First-principles data

boron-doped wurtzite GaN (16.7% of cation sites), (0001)-oriented film at -1% biaxial strain, single Ga₄₀B₈N₄₈ special quasirandom structure, monodomain
functional: r2SCAN+rVV10
remark: not checked against measurements
e31: -0.50 C/m²
e15: -0.29 C/m²
e31,f: -0.49 C/m²

initially bare Cu(110), after adsorbing 11.2 F per nm², 0.72 nm² cell
functional: r2SCAN+rVV10
remark: a rebuilt layer, which a real surface needn't reach; from a provisional projection
initial-state average ICOHP of the back bonds to Cu left unbroken, for surface Cu that gains 1 added F neighbors: -0.83 eV
post-modification mean ICOHP of surviving Cu-Cu back bonds at surface Cu bonded to 1 added F: -0.81 eV

non-crystalline SiO₂ with 4.1 surface OH groups per square nanometer, reaction O-H* + HfCp(NMe2)3 → O-Hf(C5H5)(NMe2)2* + HNMe2 (HfCp(NMe2)3 = (cyclopentadienyl)tris(dimethylamido)hafnium) at a full inhibitor layer of butyltrihydroxysilane (bound by Si(nBu)(OH)3 + H* → SiC4H11O2* + H2O; 2.8 per nm²), A = 1.45 nm² per cell
functional: ωB97M-V//r2SCAN+rVV10
remark: not checked against measurements; an unconfirmed saddle; one patch of a glass that a learned potential made; the slab has a lower form
transition-state energy relative to the separated reactants: -0.14 eV
transition-state energy relative to the adsorbed state: 0.99 eV
inhibitor-induced shift in transition-state energy (inhibited minus uninhibited surface, each at its best site): 1.57 eV

SiO2 on Si(001), Si atom (bonded to 1 O at 1.64 Å and 3 Si at 2.34 to 2.43 Å; bonded to the added O; 0.7 Å into the Si from the interface) at a Si dangling bond (backed by three Si, a model of the Pb1 centre) with added OH (charge 0; 0.5 Å into the amorphous SiO2 from the interface) in a stack
functional: DFT-HSE06
remark: one small model of the interface
ground-state intrinsic atomic orbital charge q_IAO of Si: 0.49 e

Si(111) with one H on each top Si atom, etch step (*Si)GeCl3 + HF(g) → *SiH + GeCl3F(g) (HF breaking the last Ge-Si back bond), surface area of 1.15 nm² per cell
functional: RPBE//r2SCAN+rVV10
remark: not checked against measurements
adsorption energy before reaction (negative if bound): -0.05 eV
reaction energy at infinite separation of both reactants and products: -0.23 eV
energy of reaction from the isolated reactants to the adsorbed products, without desorption: -0.07 eV
ΔE_des of the gaseous product: -0.16 eV

gaseous YOBr, name: bromooxoyttrium
functional: B2GP-PLYP-D3(BJ)//ωB97X-D3(BJ)
remark: not checked against measurements
vertical IP: 9.50 eV
adiabatic ionisation potential (AIP): 9.03 eV
VEA: 1.31 eV
adiabatic electron affinity (EA_a): 1.44 eV
VDE (anion): 1.44 eV

gaseous NHEt, name: ethylaminyl radical
functional: binary-encounter-Bethe (BEB) theory on Hartree-Fock orbitals with an ωB97M-V threshold
remark: its ionization threshold is unsure
maximum total ionisation cross section by electron impact: 7.46 Å²

SiH₂Cl* ⟶ SiH₂* + Cl* at the Si-terminated (011) facet of IrSi (lattice constants b < a < c)
functional: RPBE//rev-vdW-DF2
remark: not checked against measurements
reaction energy E_rxn, non-interacting separate adsorbates: -0.33 eV

reactant complex of the gas-phase abstraction Ru(dmbd)(CO)3 + H → Ru(CH3C(CH2)C(CH2)CH2)(CO)3 + H2, doublet; dmbd: 2,3-dimethylbutadiene
functional: ωB97X-D3(BJ)
entropy minus the summed entropies of the isolated reactants, all at 1 bar and 298 K: -79.4 J/(mol K)
length of the additional Ru-H bond between the two reactants: 1.63 Å
Mayer bond order of the additional Ru–H bond between the two reactants: 0.81
Hirshfeld fragment charge (first reactant): 0.11 e
N_α − N_β on the first reactant fragment: 0.99

zircon-type ZrSiO₄, oxygen vacancy, charge 0, atom: Si with 3 O at 1.67 to 1.68 Å, 1.4 Å from the defect
functional: HSE06 ΔSCF on r2SCAN geometries
remark: such values missed their lab check; the frozen core may make Si's shifts 10 to 20% too large
Si 2p BE shift vs. pristine crystal: -1.15 eV

reaction OCH₂CF₃(g) → CF₃CHO(g) + H(g), parent molecule: 2,2,2-trifluoroethoxyl radical
functional: CCSD(T)//ωB97X-D3(BJ)
remark: not checked against measurements
BDE at 0 K: 0.97 eV

aqueous conversion of [Hf(NO3)(OH)3(H2O)3] (capped octahedral, singlet, ligand bound by 1 O) to [Hf(NO3)(OH)3(H2O)2] (octahedral, singlet, ligand bound by 1 O), balanced by liquid water; ligand, in any protonation state: nitrate
functional: ωB97M-V/SMD//B3LYP-D4 with no outer waters
remark: not checked against measurements
standard Gibbs energy difference (products − reactants) at 25 °C: -19.0 kJ/mol

two-atom system of uncharged Ni and Xe in free space, head-on impact, CM-frame energies, lowest electronic state obtained
functional: scalar-relativistic CCSD(T)
remark: not checked against measurements
r_min at 1 eV: 2.147 Å
r_min at 3 eV: 1.849 Å
r_min at 10 eV: 1.602 Å
r_min at 30 eV: 1.361 Å
r_min at 100 eV: 1.096 Å

ZnO, complex formed by nitrogen incorporated on the oxygen sublattice and aluminum incorporated on the zinc sublattice, charge 0, Cs symmetry, atom: the defect's Al, with 1 N and 3 O as neighbours
functional: DFT-r2SCAN
largest eigenvalue of the on-site force-constant matrix (all other atoms held fixed): 27.8 eV/Å²
self-force constant along the middle principal axis with the rest of the lattice frozen: 22.3 eV/Å²
smallest eigenvalue of the on-site force-constant matrix with all other atoms held fixed: 21.6 eV/Å²

amorphous 1:1:4 indium-gallium-zinc oxide, O atom (bonded to 2 Ga and 2 Zn; to 2 Ga and 1 Zn without the defect; 3.03 Å from the defect) at interstitial H (charge -1; as H on metal; nearest metals Zn at 1.6 Å, Zn at 1.9 Å, Zn at 2.6 Å, Zn at 2.8 Å and Zn at 2.9 Å)
functional: DFT-r2SCAN
remark: such values missed their lab check; a learned potential made the glass; usually not the lowest form at this charge; includes a lasting rearrangement of the glass
oxygen-17 quadrupolar coupling C_Q: 5.60 MHz
asymmetry η_Q of the quadrupole coupling tensor: 0.37

the reaction SiCl* → Cl* + Si* on Rh(211) precovered with 23.4 Si per nm², 1.07 nm² cell
functional: r2SCAN+rVV10//rev-vdW-DF2
remark: the same calculation in rev-vdW-DF2 missed its lab check on clean surfaces' barriers; the layer has a lower arrangement that the search missed; the barrier may be far too high, as the path may not begin at the reactant's lowest pose; the surface itself rearranges; counts from the reactant's rearranged layer; the top may be too high, as its layer is in a higher form than the reactant's; only an estimate, as no saddle converged; the slab's lower magnetic state isn't used
E_TS(covered) − E_TS(clean), both relative to the gas phase: 6.45 eV

gas-phase reaction ZrEt(NMe2)3 → Zr(NMe2)3 + Et
functional: PBE0-D3(BJ)
R(Zr-C_LG) in the reactant, LG = leaving group: 2.265 Å
summed Wiberg-Mayer bond order to the departing ligand: 0.78
relaxed force constant of the cleaved bond, before cleavage: 161 N/m
net Bader charge on the leaving group in the reactant: -0.58 e
D_e to unrelaxed fragments: 329 kJ/mol

Zn_i in amorphous Al₃O₃N, charge state +2, averaged over cells
functional: DD-PBE0 on r2SCAN geometries
remark: not checked against measurements; a learned potential made the glass; a lower path may be missing
E_m (10 Å, from lowest-energy site): 2.65 eV

AlF/Mo(110) adsorption system
functional: rev-vdW-DF2
remark: this method missed its lab check
adsorption energy E_ads (negative = bound): -2.54 eV
reaction energy of formation from solid aluminum, gaseous HF and gaseous H₂: -2.48 eV

WCl₅ adsorbed on the hydrogen-terminated Si₀.₅Ge₀.₅(100) surface with a (2×1) dimer reconstruction and a single H on each dimer atom, undissociated, 0.82 molecules/nm²
functional: ωB97M-V//r2SCAN+rVV10
remark: not checked against measurements; one random arrangement of the alloy
adsorption energy (negative if bound): -0.94 eV

polar tetragonal (P4mm) BaTiO₃(001) slab between the (001) faces of two short-circuited platinum electrodes, 13 cation planes thick, ending in TiO2, fcc Pt strained to fit the film, abrupt single-domain model
functional: LDA on r2SCAN+rVV10 geometries
remark: the same calculation in HSE06 missed its lab check; carriers spilled into the film in r2SCAN+rVV10, so barriers and fields reflect a pinned band edge, not the interface
electron injection barrier at the electrode from which the polarization points away: 0.15 eV
Schottky barrier for electrons Φ_Bn (P toward the contact): -0.30 eV
Φ_p (P pointing away from the interface): 1.60 eV
Schottky barrier for holes Φ_Bp (P toward the contact): 2.06 eV

reaction Ir(MeCp)(cod)* + H* → Ir(cod)* + MeCpH* on Ir(111), MeCpH: 1-methylcyclopentadiene, cod: 1,5-cyclooctadiene
functional: harmonic transition-state theory on rev-vdW-DF2
remark: this method missed its lab check on barriers; the saddle is only one stage's, and another may be higher; DFT didn't follow the whole path
log10 k_fwd (s⁻¹ per site, unit coverages) at 200 °C: 4.2
log10 k_fwd (s⁻¹ per site, unit coverages) at 300 °C: 5.6
log10 k_fwd (s⁻¹ per site, unit coverages) at 400 °C: 6.6
log10 k_b (s⁻¹ per site, unit coverages) at 300 °C: -14.0

H-free amorphous silicon oxycarbide with 9 at.% C (Si₄₂C₁₀O₆₄ model), one CO2 molecule, one amorphous cell, at its Si7O7 ring bottleneck, nearest atom 2.27 Å from the center in the gas-free matrix, minimum penetrant–matrix distance C–O 2.43 Å
functional: r2SCAN on r2SCAN+rVV10 geometries
remark: not checked against measurements; the glass is a bond-switching model; for the intact gas, which may also react with the glass
E_TS − E_gas for permeation (TS: highest point of the easiest path through the glass, gas: free-gas reference state): 1.03 eV
migration barrier from the lowest-energy site to the highest saddle point on the most favorable path through the glass: 1.27 eV

InGaZnO₄ (amorphous, low density, 4.75 g/cm³), O atom (neighbours Ga at 1.84 Å (which has 4 O), Ga at 1.89 Å (4 O), In at 2.31 Å (4 O); 3.07 Å from the defect) at an O vacancy (charge +1; the missing O was bonded to 2 In, 1 Ga and 1 Zn; nearest metals Ga at 1.9 Å, Zn at 2.4 Å, In at 2.7 Å, In at 2.8 Å and Zn at 3.4 Å)
functional: DFT-r2SCAN
remark: a learned potential made the glass; this form is never the stable one in HSE06
integrated s spin density within the atom's PAW sphere: 0.007 electrons
p contribution to the atom's net spin in its projector augmented-wave (PAW) sphere: 0.076 electrons